Calculated properties

r²SCAN on r²SCAN+rVV10 geometries predicts that a free-standing ZrO<sub>2</sub> slab (parent phase: polar orthorhombic Pca21, orientation: (011), cation layers: 8) (polar axis c, with 3 HF taken up on each face per 38 Å² cell) (remark: not checked against measurements; sensitive to the arrangement of H) has an E<sub>vac</sub> at the face with positive polarisation charge referenced to E<sub>vac</sub> at the face with negative polarisation charge of -1.36 eV.